Calculated properties

* Sr2PbZrO6 in Fm-3m: MS2 average electron effective mass 0.38 m_0
* orthorhombic cesium alanate: LDA (remark: doubtful) orientationally averaged effective hole mass (harmonic average) 2.857 m_0
* NbTaK2O6 in #225: PBEsol unit-cell edge length a 7.972 Å, volumetric mass density 5.874 g cm⁻³, mean distance to the closest neighbouring atom 2.158 Å
* Cu in Fm-3m: r2SCAN volumetric mass density 9.220 g cm⁻³, mean distance to the closest neighbouring atom 2.530 Å, unit-cell edge length a 3.577 Å, average distance from the Cu site to its 12 nearest neighbors 2.530 Å; vs measured: density = 8.9 g/cm³ (fcc), a = 3.62 Å (fcc)